DFT results

Formula & Case & Functional & Remark & Energy change on dissociation at 0 K [eV] \\
\hline
the gas-phase dissociation PH2(NEt2)⁺ → PH(NEt2)⁺ + H & - & ωB97M-V//ωB97X-D3(BJ) & not checked against measurements & 1.92 \\
gas-phase dissociation Ti(C5Me5)(OMe)3⁻ → Ti(C5Me5)(OMe)2⁻ + OCH3 & - & ωB97M-V//ωB97X-D3(BJ) & not checked against measurements; a ground state's spin is unsure & 4.13 \\
the gas-phase dissociation HfHCl3⁻ → HfCl3⁻ + H & - & ωB97M-V//ωB97X-D3(BJ) & not checked against measurements & 2.94 \\
IrF(NH2)⁻(g) → Ir(NH2)⁻(g) + F(g) & - & ωB97M-V//ωB97X-D3(BJ) & not checked against measurements & 5.70 \\
WO(NH2)2⁺ formation from gaseous WO2(NH2)2⁺ by neutral loss of O & - & ωB97M-V//ωB97X-D3(BJ) & not checked against measurements & 4.29 \\
gas-phase reaction SeCl(NH2)⁻ (weakly bound complex) → SeCl⁻ + NH2 & - & ωB97M-V//ωB97X-D3(BJ) & not checked against measurements & 1.95 \\
gas-phase dissociation CHF=CF⁻ → C2HF⁻ + F & parent molecule: 1,2-difluorovinyl radical & ωB97M-V//ωB97X-D3(BJ) & not checked against measurements & 4.72 \\
gas-phase dissociation C6F14⁻ (much stretched) → CF3CF2CF2CF2CF2CF2⁻ + F & parent molecule: perfluorohexane & ωB97M-V//ωB97X-D3(BJ) & not checked against measurements & 3.24 \\
gas-phase dissociation nPrOH⁺ → C2H5⁺ + CH2OH & parent molecule: 1-propanol & ωB97M-V//ωB97X-D3(BJ) & not checked against measurements & 1.86 \\
ClF4⁻(g) → ClF3⁻(g) + F(g) & - & ωB97M-V//ωB97X-D3(BJ) & not checked against measurements & 2.34 \\
Br atom loss from the rearranged gas-phase CHFBr2⁺ ion to give CHFBr⁺ & - & ωB97M-V//ωB97X-D3(BJ) & not checked against measurements & 0.66 \\
gas-phase dissociation ZrPhCl3⁻ → ZrCl3 + Ph⁻ & - & ωB97M-V//ωB97X-D3(BJ) & not checked against measurements & 3.77 \\
the gas-phase dissociation Ru(dmbd)⁺ → Ru + dmbd⁺ & dmbd: 2,3-dimethylbutadiene & ωB97M-V//ωB97X-D3(BJ) & not checked against measurements; unsure, as CCSD(T) disagrees; an atom's spin-orbit lowering may be too small & 4.71 \\
gas-phase dissociation Zr(vinyl)Cl3⁺ → ZrCl3⁺ + C2H3 & - & ωB97M-V//ωB97X-D3(BJ) & not checked against measurements & 1.86 \\
TiH2F2⁻(g) → TiH2F⁻(g) + F(g) & - & ωB97M-V//ωB97X-D3(BJ) & not checked against measurements & 6.64 \\
WCl5(NCO)⁺ → WCl5⁺ + NCO (gas phase) & - & ωB97M-V//ωB97X-D3(BJ) & not checked against measurements & 1.16 \\